Formula & Space group & Case & Functional & Remark & Result \\
\hline
HgAl₂Se₄ & I4₁/amd & neutral mercury-on-aluminum antisite (HgAl), supercell size: 28 atoms & DFT-PBE & - & mean outward NN displacement Δr around the defect 0.186 Å; largest host-atom relaxation distance 0.225 Å \\
Mn₃Sn & P6₃/mmc & - & DFT-PBEsol & doubtful & density of states within about 0.2 eV of the Fermi energy 0.961 states/eV per atom; spin polarization near the Fermi level 17.75 % \\